Calculated properties

Task: estimate the LAK ΔSCF on r2SCAN geometries result for a Zn atom (neighbours O at 1.89 and 1.98 Å; H at 1.69 and 1.73 Å; nearest metal Zn at 2.95 Å; 1.69 Å from the defect) at an O vacancy holding two H (charge 0; as two H on metals; the missing O was bonded to 1 Ga and 2 Zn; nearest metals Zn at 1.7 Å, Ga at 2.2 Å, Zn at 2.6 Å, Zn at 3.3 Å and Ga at 3.7 Å) in amorphous InGaZnO4 of low density (5.53 g/cm³) (remark: not checked against measurements; a learned potential made the glass; includes a lasting rearrangement of the glass).
Answer: ΔBE(Zn 2p) relative to the Zn mean in the defect-free film 0.01 eV

Q: What does HSE06 ΔSCF on r2SCAN geometries give for the metal atom (of those within 4 Å) whose 1s level changes most at an O vacancy (charge +2) in amorphous indium gallium zinc oxide with an atomic ratio of In:Ga:Zn = 1:1:4 (remark: not checked against measurements; a learned potential made the glass; without the cell's charged background, about 0.2 eV higher per unit of positive charge; some sites include a lasting rearrangement of the glass)?
A: The site-averaged Zn 2p CLS in 3-fold oxygen coordination (7 sites, site BE minus mean Zn BE in the defect-free film) is 0.94 eV and the site-averaged Zn 2p CLS in 4-fold oxygen coordination (4 sites, site BE minus mean Zn BE in the defect-free film) is 0.41 eV.

Task: estimate the r2SCAN ΔSCF result for interstitial Li in wurtzite ZnO in P63mc (charge +1, atom: Zn with 4 O at 1.90 to 2.05 Å and 1 Li at 2.40 Å, 2.4 Å from the defect) (remark: such values missed their lab check, which had only other elements).
Answer: Zn 2p XPS chemical shift relative to the defect-free host 0.73 eV, initial-state component of the zinc 2p XPS chemical shift, referenced to the defect-free host 0.81 eV and final-state contribution to the Zn 2p core-level shift relative to the perfect crystal -0.08 eV

Q: What does LAK ΔSCF on r2SCAN geometries give for the nearest metal to an H on metal at an O vacancy holding one H (charge -1; with two electrons trapped on metals) in amorphous indium gallium zinc oxide with an atomic ratio of In:Ga:Zn = 5:1:6 (remark: not checked against measurements; a learned potential made the glass; without the cell's charged background, about 0.2 eV higher per unit of positive charge; most sites may ionize in a larger cell; some sites include a lasting rearrangement of the glass; most sites are probably less stable than at charge +1)?
A: The mean Zn 2p core-level binding-energy shift over 4 Zn sites (relative to the Zn mean in the defect-free film) is 0.08 eV, the minimum Zn 2p core-level binding-energy shift over 4 Zn sites (relative to the Zn mean in the defect-free film) is -0.11 eV and the Zn 2p BE shift vs. the defect-free film's Zn mean (highest of 4 sites occupied by Zn) is 0.28 eV.

Q: What does LAK ΔSCF on r2SCAN geometries give for a random atom in amorphous indium gallium zinc oxide with an atomic ratio of In:Ga:Zn = 1:3:2 (defect-free) (remark: not checked against measurements; a learned potential made the glass)?
A: The site-averaged Zn 2p CLS in 5-fold oxygen coordination (6 sites, site BE minus mean Zn BE in the defect-free film) is 0.00 eV.

Q: What does r2SCAN ΔSCF give for a Zn atom (with a share of the trapped electrons; neighbours O at 1.82, 1.87 and 1.90 Å; nearest metal Zn at 2.89 Å; 3.33 Å from the defect) at an O vacancy (charge 0; the missing O was bonded to 3 In and 1 Zn; nearest metals Zn at 1.8 Å, In at 2.0 Å, In at 2.5 Å, In at 2.7 Å and Zn at 2.8 Å) in indium zinc oxide (amorphous, 1 In per 1 Zn) (remark: not checked against measurements; a learned potential made the glass)?
A: The ΔBE(Zn 2p) relative to the Zn mean in the defect-free film is 0.36 eV.

Q: What does LAK ΔSCF on r2SCAN geometries give for a Zn atom (with a share of the trapped electrons; neighbours O at 1.98, 2.06, 2.09 and 2.22 Å; nearest metal In at 2.55 Å; 2.3 Å from the defect) at an O vacancy holding one H (charge -1; as H on metal; the missing O was bonded to 2 In, 1 Ga and 1 Zn; nearest metals Ga at 2.0 Å, In at 2.2 Å, In at 2.2 Å, Zn at 2.3 Å and In at 3.4 Å) in amorphous In-Ga-Zn oxide (In:Ga:Zn = 5:1:3) (remark: not checked against measurements; a learned potential made the glass; it may ionize in a larger cell; metals trap two of the electrons, and in HSE06 such forms are almost never as stable as charge +1; without the cell's charged background, about 0.2 eV higher per unit of positive charge)?
A: The ΔBE(Zn 2p) relative to the Zn mean in the defect-free film is -0.44 eV.

Q: What does HSE06 ΔSCF on r2SCAN geometries give for a Zn atom (with a share of the trapped electrons; neighbours O at 1.94, 1.97 and 2.19 Å; nearest metal Ga at 2.37 Å; 2.88 Å from the defect) at interstitial H (charge -1; as a hydroxyl; nearest metals Ga at 2.4 Å, Ga at 2.4 Å, Ga at 2.4 Å, Ga at 2.5 Å and Ga at 2.8 Å) in amorphous indium gallium zinc oxide with an atomic ratio of In:Ga:Zn = 1:4:1 (remark: not checked against measurements; a learned potential made the glass; it may ionize in a larger cell; metals trap two of the electrons, and in HSE06 such forms are almost never as stable as charge +1; without the cell's charged background, about 0.2 eV higher per unit of positive charge)?
A: The ΔBE(Zn 2p) relative to the Zn mean in the defect-free film is -0.57 eV.